DFT results

r2SCAN+rVV10 predicts that a free-standing (100) film of 6 cation layers cut from body-centred tetragonal (P42/mnm) AlN (pristine surface, indexed using lattice parameters 5.3, 5.3 and 3.1 Å) (remark: not checked against measurements) has a mean surface M–(μ_3-N) bond distance of 1.79 Å, a mean Bader charge of 3-coordinate nitrogen at the surface of -2.35 e, a mean surface M–(μ_4-N) bond distance of 1.88 Å and a mean Bader charge of 4-coordinate nitrogen at the surface of -2.42 e.
r2SCAN+rVV10 gives an unsupported GaN(110) film (NaCl structure, Fm-3m, 12 cation layers) (without adsorbed species) (remark: not checked against measurements; it may have no barrier to the lower form; only metastable) a mean surface M–(μ_3-N) bond distance of 1.86 Å and a mean Bader charge of 3-coordinate nitrogen at the surface of -1.48 e.